Calculations on Co_{C} in carbon (C) (Fd-3m, cubic) (1E20 defects/cc, defect charge +1, free-carrier scattering off) with PBEsol (partly with r2SCAN force constants) + T-matrix and Boltzmann transport (remark: the same calculation in r2SCAN missed its lab check on dopants that give free carriers; from a small supercell, whose images affect the defect strongly) yield a mean phonon-defect scattering rate at 4 THz (mass perturbation only) of 0.89 ns⁻¹, a mean phonon-defect scattering rate at 6 THz (mass perturbation only) of 6.9 ns⁻¹, a mean phonon-defect scattering rate at 8 THz (mass perturbation only) of 49 ns⁻¹, a mean phonon-defect scattering rate at 12 THz (mass perturbation only) of 310 ns⁻¹, a mean phonon-defect scattering rate at 16 THz (mass perturbation only) of 80 ns⁻¹ and a mean phonon-defect scattering rate at 24 THz (mass perturbation only) of 77 ns⁻¹.
Calculations on Nb_{C} in 3C-silicon carbide (F-43m, cubic) (q = +1, Nb relaxed off-site, no electron–phonon scattering, defect density 1e20 cm⁻³) with HSE06 (partly with r2SCAN force constants) + T-matrix and Boltzmann transport (remark: the same calculation in r2SCAN missed its lab check on dopants that give free carriers; from a small supercell, whose images affect the defect strongly) yield a mean phonon-defect scattering rate at 2 THz (mass perturbation only) of 0.66 ns⁻¹, a mean phonon-defect scattering rate at 3 THz (mass perturbation only) of 4.8 ns⁻¹, a mean phonon-defect scattering rate at 4 THz (mass perturbation only) of 28 ns⁻¹, a mean phonon-defect scattering rate at 6 THz (mass perturbation only) of 340 ns⁻¹, a mean phonon-defect scattering rate at 8 THz (mass perturbation only) of 98 ns⁻¹ and a mean phonon-defect scattering rate at 12 THz (mass perturbation only) of 66 ns⁻¹.
With PBEsol (partly with r2SCAN force constants) + T-matrix and Boltzmann transport, we obtain for Br on As's site in zinc-blende GaAs (F-43m) (charge +2, no free-carrier scattering, 1e20 defects/cm³) (remark: the same calculation in r2SCAN missed its lab check on dopants that give free carriers) a mean phonon-defect scattering rate at 0.5 THz (mass perturbation only) of 7e-05 ns⁻¹, a mean phonon-defect scattering rate at 1 THz (mass perturbation only) of 0.0014 ns⁻¹, a mean phonon-defect scattering rate at 1.5 THz (mass perturbation only) of 0.013 ns⁻¹, a mean phonon-defect scattering rate at 2 THz (mass perturbation only) of 0.091 ns⁻¹, a mean phonon-defect scattering rate at 3 THz (mass perturbation only) of 0.10 ns⁻¹ and a mean phonon-defect scattering rate at 4 THz (mass perturbation only) of 0.045 ns⁻¹.
Calculations on C on Ge's site in diamond-cubic Ge (Fd-3m) (neutral, 1e20 defects/cm³) with PBEsol (partly with r2SCAN force constants) + T-matrix and Boltzmann transport (remark: the same calculation in r2SCAN missed its lab check; the host's gap nearly or wholly closes in this functional; sensitive to a small gap between the defect's levels) yield a mean phonon-defect scattering rate at 0.5 THz (mass perturbation only) of 0.0094 ns⁻¹, a mean phonon-defect scattering rate at 1 THz (mass perturbation only) of 0.16 ns⁻¹, a mean phonon-defect scattering rate at 1.5 THz (mass perturbation only) of 1.0 ns⁻¹, a mean phonon-defect scattering rate at 2 THz (mass perturbation only) of 5.9 ns⁻¹, a mean phonon-defect scattering rate at 3 THz (mass perturbation only) of 31 ns⁻¹ and a mean phonon-defect scattering rate at 4 THz (mass perturbation only) of 8.1 ns⁻¹.